Simulation summary

DFT (PBEsol) predicts that neutral Sb_Al (next to 1 As and 3 Sb) in ordered AlAs₀.₅Sb₀.₅ (#156) (calculated in a cell of 36 atoms) (remark: doubtful) has a total spin moment per cell of 0.226 Bohr magnetons and a maximum local spin moment of 0.024 Bohr magnetons.
DFT (PBEsol) gives the cobalt germanide Co₃Ge₂ (#187) a net magnetization of 0.38 μ_B/atom.
MACE-MPA-0 (machine-learned potential) gives HfZrGe₂O₈ (#8) an isotropic shear modulus μ (Hill approximation) of 25.41 GPa, a VRH Young's modulus of 71.73 GPa, a frequency of the highest optical mode at Γ in the computed cell of 853.5 cm⁻¹, a mixing energy relative to ZrGeO₄ and HfGeO₄ in the C2/m structure of 0.603 meV/atom, a Poisson's ratio (Voigt–Reuss–Hill average) of 0.411 and a longitudinal sound velocity vl (polycrystalline) of 5.464 km/s.
DFT (PBEsol) gives neutral V_Mg in MgCd₂PAs (#156) (calculated in a cell of 30 atoms) a mean radial displacement of the defect's first coordination shell (positive outward) of 0.074 Å and a largest displacement magnitude among host-lattice atoms of 0.180 Å.
DFT (PBE) gives a (010) slab of tantalum niobium oxide TaNbO₅ (#11) (thickness t = 9.6 Å) an E_vac − E_VBM of 6.14 eV.
PET-OMat-S (machine-learned potential) gives the cobalt palladium nickel germanide Co₂PdNiGe₄ (#6) a bulk modulus of 141 GPa.
DFT (PBE) gives lithium tetraselenophosphate (Li₃PSe₄) (#121) an average electron effective mass of 1.06 mₑ.
r2SCAN+rVV10 predicts that Pd2Au3Ag (C2/m) has an electronic DOS in a window of about ±0.2 eV centered on the Fermi energy of 0.317 states/eV per atom.
DFT (PBE) predicts that neutral V_C in ordered Sn₁.₅Ge₀.₅C (#119) (calculated in a cell of 30 atoms) has an electronic DOS in a window of about ±0.4 eV centered on the Fermi energy of 0.257 states/eV per atom.
MACE-MPA-0 (machine-learned potential) predicts that ZnSiN2 (P3m1) has a softest optical mode frequency at q = 0 (negative if unstable) of 162.0 cm⁻¹.
PBE+D3(BJ) predicts that TiS3 (P21/m) has a formation energy of -1.14 eV/atom.
rSCAN gives C_N (site 3 of 4) in ordered In₀.₇₅Al₀.₂₅N (#156) (25% C substitution) a calculated energy gap between occupied and unoccupied states of 0.000 eV.